DFT results

Si (silicon), Te$_{Si}$–V$_{Si}$ center, charge +1, spin 1/2, about Cs symmetry, nucleus: Si with 3 Si at 2.34 Å, with the most spin; r²SCAN on HSE06 geometries (remark: the isotropic part lacks core polarization); isotropic ²⁹Si hyperfine coupling a: -313 MHz; axial ²⁹Si hyperfine coupling b (A∥ = a + 2b): -55.5 MHz